DFT results

LaVO4 (space group I41/a), (001)-oriented surface, film 5.9 angstroms in thickness / r²SCAN+SOC / valence band maximum below the vacuum level 7.12 eV
Cd3O2S (space group Cc), (010)-oriented surface, film 11.3 angstroms in thickness / DFT (PBEsol) / valence band maximum below the vacuum level 6.06 eV
InGa2TeSe2 (space group Cm), sheet, 1 layer / vdW-DF-cx (remark: doubtful) / valence band maximum below the vacuum level 5.24 eV
MgZn2S3 (space group Cmc21), (100)-oriented surface, film 5.8 angstroms in thickness / LAK / valence band maximum below the vacuum level 6.91 eV
zinc blende CdSe, (110)-oriented surface, film 10.8 angstroms in thickness / PBE0@PBE / valence band maximum below the vacuum level 6.61 eV [observed: CdSe (phase not stated): ionisation energy = 6.62 eV (single crystal, (110) face, 1x1 surface)]
Sr2Sc2O5 (space group C2/m), (010)-oriented surface, film 6.2 angstroms in thickness / hybrid DFT (HSE06) / valence band maximum below the vacuum level 5.00 eV
Cs4CrTe4 (space group I-42m), (110)-oriented surface, film 21.2 angstroms in thickness / hybrid DFT (HSE06) (remark: doubtful: the step to a band edge, which was taken from another method's bands, may not hold here) / valence band maximum below the vacuum level 4.05 eV
Cs2TlAs (space group P21/m), (010)-oriented surface, film 5.0 angstroms in thickness / TASK / valence band maximum below the vacuum level 0.94 eV
In2GaAlTe4 (space group I-42m), (100)-oriented surface, film 4.1 angstroms in thickness / DFT (PBEsol) / valence band maximum below the vacuum level 5.07 eV
Sc2In2GaN5 (space group C2/m), (110)-oriented surface, film 12.1 angstroms in thickness / AM05 / valence band maximum below the vacuum level 3.92 eV
InSe2 (space group C2/m), nanosheet, 3L / HSE03 / valence band maximum below the vacuum level 5.93 eV
HfPt2S3Se3 (space group Cm), nanosheet, 2L / HSE06+D3 (remark: doubtful) / valence band maximum below the vacuum level 6.05 eV
Pb4CdS3Se2 (space group R3m), (11-20)-oriented surface, film 8.3 angstroms in thickness / EV93 / valence band maximum below the vacuum level 4.42 eV
InMnGaF6 (space group P312), (11-20)-oriented surface, film 8.1 angstroms in thickness / DFT (r2SCAN) / valence band maximum below the vacuum level 5.98 eV
tetragonal AgTaO3, (100)-oriented surface, film 8.3 angstroms in thickness / DFT-LDA / valence band maximum below the vacuum level 6.48 eV
PbCd2ZnSe4 (space group Cm), (010)-oriented surface, film 8.5 angstroms in thickness / hybrid DFT (HSE06) / valence band maximum below the vacuum level 5.67 eV